Calculated properties

Calculations on the (110) surface of La11Se8S8 in P-4 with r2SCAN meta-GGA yield a r²SCAN adsorption energy E_ads of molecularly adsorbed NH3 of -1.03 eV.